DFT results

1. Ga5MgO8 (F-43m): r2SCAN meta-GGA n(Ga 4s) per atom summed over filled states 0.6, barycentre of the filled part of the Ga 4s band referenced to the Fermi energy -9.52 eV, n(Ga 4p) per atom summed over filled states 0.8, barycentre of the filled part of the Ga 4p band referenced to the Fermi energy -8.02 eV, n(O 2p) per atom summed over filled states 5.0, barycentre of the filled part of the O 2p band referenced to the Fermi energy -7.22 eV